We ran r2SCAN+rVV10 on Sb₂SiSe₇ (P1) and found that its ρ_calc is 4.93 g cm⁻³, its decomposition energy (negative if stable) is 91 meV/atom and its cohesive energy (E_coh) is 3.14 eV atom⁻¹.

When YMgFeCo3 (R3m) is calculated with r²SCAN, the maximum atomic magnetic moment μ_max is 2.72 μB, the Js is 0.86 T, the absolute value of the spin polarization at EF is 43 % and the energy of the lowest non-ferromagnetic order relative to the ferromagnetic state is 95 meV per magnetic atom.